scheelite-type yttrium arsenate
functional: DFT-PBEsol
remark: doubtful
⟨dNN⟩ (As site, 4-fold coordination): 1.720 Å

As2SiWO8 (space group Pm)
functional: rev-vdW-DF2
⟨dNN⟩ (As site, 4-fold coordination): 1.954 Å

In2Ga2P3As (space group Cm)
functional: DFT-PBEsol
⟨dNN⟩ (As site, 4-fold coordination): 2.514 Å

indium gallium aluminum arsenide In4GaAlAs6 (space group Cm)
functional: DFT-PBEsol
⟨dNN⟩ (As site, 4-fold coordination): 2.578 Å

YInAs4Al2N8 (space group Cm)
functional: DFT-PBE
⟨dNN⟩ (As site, 4-fold coordination): 2.110 Å